Calculated properties

PET-OMat-S (machine-learned potential) predicts that rock-salt TlCl (-1% biaxial strain in the (110) plane) (remark: without LO-TO splitting) has a top optical phonon of 69 cm⁻¹. In the lab, unstrained TlCl (Pm-3m) shows a zone-centre TO phonon of 63 cm⁻¹ (infrared reflectivity oscillator fit). DFT-r2SCAN predicts that Sr2LiAgP2 in Pmm2, no. 25 has a density of 4.220 g/cm³, a mean distance to the nearest neighbour of 2.742 Å, a lattice constant a of 4.273 Å, a lattice constant b of 4.330 Å, a lattice constant c of 14.97 Å and a mean distance from the Ag site to its 3 nearest neighbours of 2.529 Å. HSE06+D3(BJ) gives Hf2Sn3S4Se6 in P3m1 (-1.5% biaxial strain in the (0001) plane) a theoretical smallest direct gap of 1.668 eV. AM05 gives Na2AlH5 in P4/mmm (+1.2% biaxial strain in the (110) plane) a mean electron mass of 0.44 electron masses. rSCAN gives Al6N5Sb in R3, no. 146 a theoretical smallest direct gap of 1.805 eV. AM05 gives CrRh2 in I4/mmm, no. 139 an energy of formation of -0.1 eV per atom. MACE-MPA-0 (machine-learned potential) gives Ni4Cu3 in I4/mmm, no. 139 a bulk modulus of 166 GPa. DFT-r2SCAN predicts that Hf4CN3 in C2/c (+3% shear strain between [010] and [100]) has a theoretical band gap of 0.0 eV. HSE06+D3(BJ) gives ZrNb2WSe8 in Pmm2, no. 25 (remark: doubtful: it includes the strain energy of another functional's geometry) an energy of formation of -0.9 eV per atom. DFT-HSE06 predicts that CaTi2O5 in P-1, no. 2 (on the lattice of CaGe2O5) (remark: doubtful) has a hole mass (harmonic mean over directions) of 1.286 m_e. DFT-PBEsol predicts that Pt2Ge2TeSe in P21 (-1% uniaxial strain along [010]) has an energy relative to the unstrained cell of 1.420 meV/atom and a uniaxial stress, positive in tension of -2.239 GPa. DFT-PBEsol gives NbNi2 in P6_3/mmc, no. 194 (-3% biaxial strain in the (0001) plane) a density of states within about 0.4 eV of the Fermi level of 1.294 states/eV per atom, an energy relative to the unstrained cell of 33.93 meV/atom and a mean in-plane stress, positive in tension of -14.91 GPa. N12 predicts that Mo3ReS6Te2 in Imm2, no. 44 (remark: doubtful: it includes the strain energy of another functional's geometry) has an energy of formation of -0.6 eV per atom. DFT-PBEsol predicts that HfWO5 in Pm, no. 6 (+2% biaxial strain in the (001) plane) has a volume of 13 Å³ per atom. DFT-HSE06 predicts that ZrScP4 in P6/mmm, no. 191 (remark: without LO-TO splitting) has a top optical phonon of 249 cm⁻¹. r2SCAN+rVV10 predicts that Ru7Ga3 in C2/m, no. 12 has an energy of formation of 0.0 eV per atom. DFT-r2SCAN gives InAl6As3Sb4 in R3m, no. 160 a volume of 27 Å³ per atom. LDA+SOC gives CoNiAl2 in P4/mmm, no. 123 a theoretical band gap of 0.0 eV. DFT-PBEsol gives PbPtO4 in P2/m, no. 10 a density of states within about 0.2 eV of the Fermi level of 0.057 states/eV per atom, a shear modulus (Hill average) of 59.03 GPa, a Young's modulus (Hill average) of 155.5 GPa, a Poisson's ratio (Hill average) of 0.317, a longitudinal speed of sound in a polycrystal of 4.593 km/s and a transverse speed of sound in a polycrystal of 2.377 km/s. HSE06+D3(BJ) gives C6H4BCl3N2Se in C2/m, no. 12 (at 1.5 GPa) a theoretical smallest direct gap of 2.300 eV. SevenNet-0+D3(BJ) (machine-learned potential) gives C10H8BrNO2S in P-1, no. 2 (remark: doubtful: it relaxed to a cell whose proportions differ from the given one's by over 8%) a bulk modulus of 9 GPa. DSH predicts that BaSrPBr in R3m, no. 160 has a theoretical smallest direct gap of 2.631 eV. DFT-r2SCAN predicts that V4ZnAlC2 in P-6m2, no. 187 (+1% uniaxial strain along [1-100]) has a lattice constant a of 2.918 Å, a lattice constant c of 13.00 Å, a density of 5.578 g/cm³, a mean distance to the nearest neighbour of 2.182 Å, a shortest distance from Al to its first shell of neighbours of 2.737 Å and a longest distance from Al to its first shell of neighbours of 2.918 Å. DFT-HSE06 gives AlB2-type HfB2 in P6/mmm, no. 191 (+3% uniaxial strain along [1-100], other dimensions held) a theoretical band gap of 0.0 eV. Measurements on unstrained HfB2 (P6/mmm) find a band gap of 0 eV (a metal, no gap).